Computed values

MACE-MPA-0 (machine-learned potential) run on tetragonal Cu6TaVSe8 (copper tantalum vanadium selenide) (space group P-4m2), biaxially strained by -1% in the (001) plane finished: volume = 23 Å³/atom
DFT (r2SCAN) run on triclinic CaNiV3O10 (calcium nickel vanadium oxide) (space group P-1) finished: largest spin moment on one atom = 1.690 μB
TASK run on rhombohedral ZnSnN2 (zinc tin nitride) (space group R3m) finished: theoretical band gap = 0.0 eV
MACE-MPA-0+D3(BJ) (machine-learned potential) run on orthorhombic PbAl2ZrO6 (lead aluminum zirconium oxide) (space group Imm2) finished: lowest optical phonon at the zone centre (negative if imaginary) = -200.6 cm⁻¹
PET-OMat-S (machine-learned potential) run on Ir2Pd (space group I4/mmm), -0.8% biaxial strain in the (001) plane finished: volume = 15 Å³/atom
HSE06@PBE run on tetragonal TaO2F (space group P4_2/mmc), biaxially strained by -2.4% in the (100) plane finished: theoretical smallest direct gap = 4.476 eV [lab value: unstrained TaO2F (Pm-3m): optical gap = 4.1 eV (powder, diffuse reflectance)]
DFT (PBEsol) run on TaNb5N6 (space group C2/m), +1% biaxial strain in the (001) plane finished: theoretical band gap = 0.0 eV
DFT (PBEsol) run on Zn3SO2 (space group Cmc21) finished: theoretical band gap = 1.3 eV
DFT (PBEsol) run on WMoO4 (tungsten molybdenum oxide), atomically thin sheet finished: electron affinity = 5.5 eV
RPBE run on NiCu3As2 (space group P-4m2), on the lattice of PtCu3As2 finished: density of states within about 0.2 eV of the Fermi level = 0.435 states/eV per atom
DFT-LDA run on orthorhombic SnSi2O6 (space group C222), external pressure of 2 GPa finished: volume = 15 Å³/atom
MACE-MPA-0+D3(BJ) (machine-learned potential) run on In2Al3P2As3 (space group R3m), at 8 GPa finished: lowest optical phonon at the zone centre (negative if imaginary) = 37.38 cm⁻¹
HSE06@PBE run on AlGa3P4 (space group P-43m) finished: theoretical smallest direct gap = 2.299 eV
PET-MAD-S 1.6 (machine-learned potential) run on In2GaN3 (space group P3m1) finished: bulk modulus = 149 GPa
DFT (PBEsol) run on orthorhombic GaAlP2 (gallium aluminum phosphide) (space group Pmn2_1) (remark: without LO-TO splitting) finished: highest zone-center phonon = 442 cm-1
DFT (PBEsol) run on cubic intermetallic ScNiZn2 (space group Fm-3m), in the unit cell of TiNiZn2 finished: mean distance to the nearest neighbour = 2.564 Å, mean distance from the Sc site to its 8 nearest neighbours = 2.564 Å